Computed values

* amorphous SiO2 with 4.1 OH per nm², reaction O-[C4H12NSi]* + MoCl5 → O-MoCl4* + [C4H12NSi]Cl at a full inhibitor layer of bis(dimethylamino)dimethylsilane (bound by SiMe2(NMe2)2 + H* → SiC4H12N* + C2H7N; 2.1 per nm²), 1.45 nm² cell, gas at 10 Pa: transition-state theory on HSE06-D3(BJ)//r2SCAN+rVV10 (remark: not checked against measurements; its electronic state is in doubt; one patch of a glass that a learned potential made; the slab has a lower form; with estimated vibrations) log10 of the net turnover frequency in s⁻¹ at 250 °C, neglecting competing reactions -18.2, log10 of the net turnover frequency in s⁻¹ at 400 °C, neglecting competing reactions -14.4, log10 of the net turnover frequency in s⁻¹ at 550 °C, neglecting competing reactions -12.0